First-principles data

amorphous HfO2 with 6.7 OH per nm², carrying the product of MoF6 → MoF5* + F* (with one of the surface's O pulled off it and onto the Mo in the product's settled form), H2 adsorbed, 1.19 nm² cell, gas at 10 Pa by transition-state theory on rev-vdW-DF2//r2SCAN+rVV10 (remark: not checked against measurements; one patch of a glass that a learned potential made; the precursor's own reaction is doubtful) -> log10(equilibrium coverage) of the molecularly adsorbed species at 250 °C, as a fraction of sites and with reactions neglected -8.0
Si(100)-(2×1) with two H per dimer, one on each dimer atom, SnCl4 adsorbed, 1.18 nm² slab cell, gas phase at 10 Pa by transition-state theory on HSE06-D3(BJ)//r2SCAN+rVV10 (remark: not checked against measurements) -> log10(equilibrium coverage) of the molecularly adsorbed species at 250 °C, as a fraction of sites and with reactions neglected -7.5
amorphous Si3N4 with 4.3×10¹⁴ cm⁻² NH2 and 4.3×10¹⁴ cm⁻² NH, MoO2Cl2 adsorbed on a full inhibitor layer of 1,2-ethanedithiol (bound by ethanedithiol + NH2* → C2H5S2* + NH3; 3.4 per nm²), less one molecule per cell,, 1.16 nm² slab cell, gas phase at 10 Pa by transition-state theory on optB88-vdW//r2SCAN+rVV10 (remark: not checked against measurements; one patch of a glass that a learned potential made; the reference layer relaxed to a lower form; the slab has a lower form; with estimated vibrations) -> log10(equilibrium coverage) of the molecularly adsorbed species at 400 °C, as a fraction of sites and with reactions neglected -8.1
α-cristobalite SiO2(101) with 4.9 OCH3 per nm², aniline adsorbed, 1.63 nm² cell, gas at 10 Pa by transition-state theory on ωB97M-V//r2SCAN+rVV10 (remark: not checked against measurements) -> log10(equilibrium coverage) of the molecularly adsorbed species at 250 °C, as a fraction of sites and with reactions neglected -7.4
AlN(0001) with a mixed 3:1 NH2:NH3 termination, one group on every top Al atom, bis(cyclopentadienyl)ruthenium adsorbed, 1.00 nm² slab cell, gas phase at 10 Pa by transition-state theory on r2SCAN+rVV10 (remark: not checked against measurements; the polar slab has an unscreened field) -> log10(equilibrium coverage) of the molecularly adsorbed species at 250 °C, as a fraction of sites and with reactions neglected -7.7
bare Ru(0001), bis(ethylcyclopentadienyl)ruthenium adsorbed on a full inhibitor layer of butylphosphonic acid (bound by BuPO3H2 → PC4H10O3* + ½ H2; 5.7 per nm²), 1.57 nm² cell, gas at 10 Pa by transition-state theory on rev-vdW-DF2//r2SCAN+rVV10 (remark: not checked against measurements; the reference layer relaxed to a lower form; with estimated vibrations) -> log10(equilibrium coverage) of the molecularly adsorbed species at 250 °C, as a fraction of sites and with reactions neglected -8.4
bare Cu(111) surface, bis(cyclopentadienyl)ruthenium adsorbed on a full inhibitor layer of aniline (bound by aniline → C6H6N* + ½ H2; 5.4 per nm²), 1.48 nm² slab cell, gas phase at 10 Pa by transition-state theory on optB88-vdW//r2SCAN+rVV10 (remark: not checked against measurements; with estimated vibrations) -> log10(equilibrium coverage) of the molecularly adsorbed species at 250 °C, as a fraction of sites and with reactions neglected -7.7
pristine TiN(100), bis(cyclopentadienyl)ruthenium adsorbed on a full inhibitor layer of butylphosphonic acid (bound by BuPO3H2 → PC4H10O3* + ½ H2; 5.6 per nm²), less one molecule per cell,, 1.78 nm² slab cell, gas phase at 10 Pa by transition-state theory on optB88-vdW//r2SCAN+rVV10 (remark: not checked against measurements; with estimated vibrations) -> log10(equilibrium coverage) of the molecularly adsorbed species at 250 °C, as a fraction of sites and with reactions neglected -5.1
bare Mo(110) surface, MoO2Cl2 adsorbed on a full inhibitor layer of hexanethiol (bound by HexSH → C6H13* + S* + ½ H2; 2.6 per nm²), less one molecule per cell,, 1.54 nm² slab cell, gas phase at 10 Pa by transition-state theory on optB88-vdW//r2SCAN+rVV10 (remark: not checked against measurements; the inhibitors move aside, over an unknown barrier; with estimated vibrations) -> log10(equilibrium coverage) of the molecularly adsorbed species at 400 °C, as a fraction of sites and with reactions neglected 0.0
wurtzite-structure (B4) CoO(0001) with 5.7 bridging OH per nm², standing in for the native oxide of cobalt, H2 adsorbed on a full inhibitor layer of aniline (bound by aniline + OH* → C6H6N* + H2O; 3.6 per nm²), 1.40 nm² slab cell, gas phase at 10 Pa by transition-state theory on optB88-vdW//r2SCAN+rVV10 (remark: r2SCAN+rVV10 missed its lab check on layers' densities and losses; includes a rearrangement of the surface; the reference surface relaxed to a lower form; this method nearly closes the oxide's gap) -> log10(equilibrium coverage) of the molecularly adsorbed species at 250 °C, as a fraction of sites and with reactions neglected -7.0
amorphous Al2O3 with 7.2 OH/nm², aniline adsorbed, 1.11 nm² slab cell, gas phase at 10 Pa by transition-state theory on ωB97M-V//r2SCAN+rVV10 (remark: not checked against measurements; one patch of a glass that a learned potential made; the slab has a lower form) -> log10(equilibrium coverage) of the molecularly adsorbed species at 250 °C, as a fraction of sites and with reactions neglected -0.3
hydroxylated hexagonal La2O3(0001), with 10.0 OH per nm², (dimethylamino)trimethylsilane adsorbed, 1.20 nm² cell, gas at 10 Pa by transition-state theory on HSE06-D3(BJ)//r2SCAN+rVV10 (remark: not checked against measurements; the slab has a lower form; the surface has many forms, and lower ones may exist) -> log10(equilibrium coverage) of the molecularly adsorbed species at 250 °C, as a fraction of sites and with reactions neglected -5.4